Sc$_2$RhPd in P4/mmm, no. 123 by WC (remark: doubtful: it includes the strain energy of another functional's geometry) → formation energy from the elements -0.96 eV per atom
Y$_4$AuAl$_3$(110) surface in P4/mmm, no. 123, 12.6 Å thin film by rev-vdW-DF2 → WF 3.83 eV
K$_2$TaNbO$_6$ in Cm, no. 8 by r2SCAN → a-axis lattice constant 5.672 Å, lattice parameter b 5.664 Å, c lattice constant 8.001 Å
BaLa$_2$Se$_3$ in P$\bar{3}$m1, no. 164, neutral point defect $\mathrm{Ba_{La}}$, 24-atom simulation cell by LDA → DOS near E$_F$ (about ±0.4 eV) 0.428 states/eV per atom